Simulation summary

## Ga_As defect near the Al2O3/In0.5Ga0.5As(001) interface with cation termination, Al2O3 on the lower cation-terminated (001) side of In0.5Ga0.5As, interface 2, site 4.7 Å into the In0.5Ga0.5As with a coordination shell of 2 Ga and 2 In
HSE results
remark: one site in one model; not converged with the cell's size; this method missed its lab check; includes rebonding
optical (vertical) defect level for charge 0 → -1, referenced to the valence band edge of In0.5Ga0.5As: 0.84 eV
E_relax after vertical transition (0 → -1): 0.44 eV
optical (vertical) defect level for charge -1 → 0, referenced to the valence band edge of In0.5Ga0.5As: 0.13 eV
E_relax after vertical transition (-1 → 0): 0.27 eV
total mass-weighted displacement, 0/-1: 4.5 amu^½ Å

## an As vacancy near the interface of pseudomorphic In0.5Ga0.5As on InP(001), 3.7 Å into the In0.5Ga0.5As from interface 1, at a site bonded to 2 Ga + 2 In
HSE results
remark: one site in one model; one charge is only metastable; the defect moves or rebonds away from this site; not converged with the cell's size; this method missed its lab check; includes rebonding
optical (vertical) defect level for charge -2 → -3, referenced to the valence band edge of In0.5Ga0.5As: 1.21 eV
E_relax after vertical transition (-2 → -3): 0.27 eV
optical (vertical) defect level for charge -3 → -2, referenced to the valence band edge of In0.5Ga0.5As: 0.71 eV
E_relax after vertical transition (-3 → -2): 0.23 eV
total mass-weighted displacement, -2/-3: 5.8 amu^½ Å